First-principles data

compound  symmetry  method  remark  heat of formation [eV atom⁻¹]
NbCu  P4/mmm  TPSS  -  0.10
BaBSe3  P1  mBEEF  doubtful: it includes the strain energy of another functional's geometry  -1.01
Sr2AgAuO4  C2/m  GGA-PBEsol  -  -1.54
211 MAX phase Ta2AlC  -  HSE  -  -0.66